TaMoN (space group P4/nmm)
functional: the RPA on a reaction (on r²SCAN's orbitals)
energy released on reaction with solid S (RPA): 1.43 eV per S atom

FeCo<sub>7</sub> (space group Fm-3m)
functional: the RPA on a reaction (on r²SCAN's orbitals)
energy released on reaction with solid S (RPA): 0.93 eV per S atom